1. PuGa6 (100) (P4/nbm, no. 125), terminated by a half-occupied layer of PuGa2 over 2 Ga: r2SCAN specific surface energy 0.81 J m-2
2. α-beryllium bromide (120), terminated by Br over Be2Br2: r²SCAN+rVV10 specific surface energy 0.11 J m-2
3. Sr3Hf2O7 (010) (Ccce, no. 68), terminated by O over Sr: r2SCAN specific surface energy 0.81 J m-2
4. Sr2CaBN3 (101) (P4/mmm, no. 123), terminated by a half-occupied layer of Ca over Sr: r2SCAN specific surface energy 1.00 J m-2
5. KAu(SO4)2 (110) (C2/c, no. 15), terminated by K over 2 O: r2SCAN specific surface energy 0.24 J m-2
6. BaAg2In5 (100) (Immm, no. 71), terminated by BaAg2In5 over BaAg2In5: r2SCAN specific surface energy 0.59 J m-2
7. Y3Ag2Zn9 (011) (Immm, no. 71), terminated by a half-occupied layer of Zn over Zn and YAgZn: r2SCAN specific surface energy 1.24 J m-2
8. NdCuIn (10-10) (P-62m, no. 189), terminated by a half-occupied layer of NdCuIn over In: r2SCAN specific surface energy 1.25 J m-2
9. Hf2Ta2C3 (001) (C2/m, no. 12), terminated by Hf over C: r2SCAN specific surface energy 2.43 J m-2
10. gamma-Ti3O5 (C2/c), (132) surface, ending in Ti3O5 over Ti3O5: r2SCAN specific surface energy 1.47 J m-2
11. Ba2SnS3F2 (Pnma), (001) surface, ending in 2 S over half a plane of Ba and S: r2SCAN specific surface energy 0.41 J m-2
12. YRhSi (Pnma), (101) surface, ending in Y2Si over Rh: r2SCAN specific surface energy 1.25 J m-2